Calculated properties

thermal ALD of Co on Co(0001) from Co(tmeda)Cl2, then Zn(C2H5)2, doses: 10 Pa for 2 s then 100 Pa for 10 s, with 5 s purges, tmeda: tetramethylethylenediamine | a mean-field microkinetic model on r2SCAN+rVV10//rev-vdW-DF2 (worse than guessing on published processes) (remark: this model missed its lab check; the model has no sink for the precursor's carbon, so any that stays limits growth; saturation is unsure, as dense layers rebuild the surface; the cycles deposit an excess of the co-reactant's metal, with solid C favoured; the co-reactant alone keeps depositing its own metal) | net Co atom uptake per ALD cycle at 100 °C 0.00 atoms/nm²